Calculated properties

Compound; System; Functional; Remark; Result
Si(001)-(2×1):Cl; neutral N atom on Si's site, 2.36 nm² cell; r²SCAN+rVV10; "this method missed its lab check; includes a rearrangement of the surface"; "segregation energy from the ninth atomic layer to the third atomic layer (between the dimer rows) (negative if favourable) 0.21 eV; segregation energy from the ninth atomic layer to the third atomic layer (under a dimer row) (negative if favourable) -0.48 eV; segregation energy from the ninth atomic layer to the fourth atomic layer (between the dimer rows) (negative if favourable) 0.16 eV; segregation energy from the ninth atomic layer to the fourth atomic layer (under a dimer row) (negative if favourable) -0.30 eV; segregation energy from the ninth atomic layer to the sixth atomic layer (negative if favourable) 0.01 eV"
clean silicon(001)-2×1 with its top two layers of germanium; neutral Al atom on Si's site, 2.36 nm² cell; RPBE//r²SCAN+rVV10; r2SCAN+rVV10 missed its lab check; "segregation energy from the ninth atomic layer to the third atomic layer (between the dimer rows) (negative if favourable) -0.73 eV; segregation energy from the ninth atomic layer to the fourth atomic layer (between the dimer rows) (negative if favourable) -0.46 eV; segregation energy from the ninth atomic layer to the fourth atomic layer (under a dimer row) (negative if favourable) -0.31 eV; segregation energy from the ninth atomic layer to the sixth atomic layer (negative if favourable) -0.17 eV"
clean silicon(001)-2×1 with its top two layers of germanium; neutral Sb atom on Si's site, 2.36 nm² cell; HSE06-D3(BJ)//r²SCAN+rVV10; "r2SCAN+rVV10 missed its lab check; its electronic state is in doubt; may include the trapping of the dopant's carrier"; "segregation energy from the ninth atomic layer to the third atomic layer (between the dimer rows) (negative if favourable) -0.45 eV; segregation energy from the ninth atomic layer to the fourth atomic layer (between the dimer rows) (negative if favourable) -0.38 eV; segregation energy from the ninth atomic layer to the fourth atomic layer (under a dimer row) (negative if favourable) -0.19 eV; segregation energy from the ninth atomic layer to the sixth atomic layer (negative if favourable) -0.20 eV"
clean silicon(001)-2×1 with its top two layers of germanium; neutral C atom on Si's site, 2.36 nm² cell; HSE06-D3(BJ)//r²SCAN+rVV10; r2SCAN+rVV10 missed its lab check; "segregation energy from the ninth atomic layer to the third atomic layer (between the dimer rows) (negative if favourable) 0.38 eV; segregation energy from the ninth atomic layer to the third atomic layer (under a dimer row) (negative if favourable) -0.35 eV; segregation energy from the ninth atomic layer to the fourth atomic layer (between the dimer rows) (negative if favourable) 0.08 eV; segregation energy from the ninth atomic layer to the fourth atomic layer (under a dimer row) (negative if favourable) -0.54 eV; segregation energy from the ninth atomic layer to the sixth atomic layer (negative if favourable) -0.06 eV"
clean silicon(001)-2×1 with its top two layers of germanium; neutral Ga atom on Si's site, 2.36 nm² cell; RPBE//r²SCAN+rVV10; r2SCAN+rVV10 missed its lab check; "segregation energy from the ninth atomic layer to the third atomic layer (between the dimer rows) (negative if favourable) -0.65 eV; segregation energy from the ninth atomic layer to the fourth atomic layer (between the dimer rows) (negative if favourable) -0.43 eV; segregation energy from the ninth atomic layer to the fourth atomic layer (under a dimer row) (negative if favourable) -0.27 eV; segregation energy from the ninth atomic layer to the sixth atomic layer (negative if favourable) -0.16 eV"
Si(001)-(2×1):Cl; neutral S atom on Si's site, 2.36 nm² cell; r²SCAN+rVV10; this method missed its lab check; "segregation energy from the ninth atomic layer to the third atomic layer (between the dimer rows) (negative if favourable) 0.15 eV; segregation energy from the ninth atomic layer to the fourth atomic layer (between the dimer rows) (negative if favourable) 0.04 eV; segregation energy from the ninth atomic layer to the fourth atomic layer (under a dimer row) (negative if favourable) -0.11 eV; segregation energy from the ninth atomic layer to the sixth atomic layer (negative if favourable) 0.00 eV; segregation energy from the ninth atomic layer to the top atomic layer, with that site's Cl gone to the gas as ½ Cl2 (negative if favourable) 0.39 eV"